DFT results

ωB97X-D3(BJ) run on transition state of the gas-phase silylation Mo((CH3)3CN)2Cl2 + Si2H6 → Mo((CH3)3CN)2(SiH3)Cl + SiH3Cl, singlet path finished: N-Si Mayer bond order (longer additional bond between the two reactants) = 0.14, total Hirshfeld charge on the first reactant's atoms = 0.02 e